1. Sn2Ag5Cu [Pm]: DFT-LDA density of states within about 0.2 eV of the Fermi energy 0.273 states/eV per atom